compound	symmetry	theory	result
hexagonal manganese molybdenum nitride (Mn2MoN3)	P63/mmc, no. 194	r2SCAN meta-GGA	calculated density 7.05 g/cm^3; energy relative to competing phases 11 meV per atom; E_coh 5.02 eV atom⁻¹; Fermi-level density of states 0.29 per eV per atom
triclinic NHCl4	P-1, no. 2	r2SCAN+D4	calculated density 1.95 g/cm^3; energy relative to competing phases 318 meV per atom
triclinic TiLi2SiO5	P-1, no. 2	r2SCAN meta-GGA	compression modulus 85 GPa
orthorhombic lead palladium oxide (PbPdO2)	Imma, no. 74	r2SCAN+rVV10	shear modulus G 20 GPa; tensile modulus 56 GPa
orthorhombic barium titanium oxide (Ba5Ti3O11)	Imm2, no. 44	HSE06 hybrid DFT	calculated Eg 3.64 eV
monoclinic Na2LiScO2N6	C2/m, no. 12	r2SCANh	volume per atom 11.4 Å³/atom
cubic cesium uranium sulfide (CsUS3)	Pm-3m, no. 221	r2SCAN+rVV10	calculated density 5.45 g/cm^3; energy relative to competing phases -43 meV per atom; E_coh 4.87 eV atom⁻¹
Li2NiF6	P42/mnm	r2SCAN+U	total magnetic moment per atom 0.00 Bohr magnetons per atom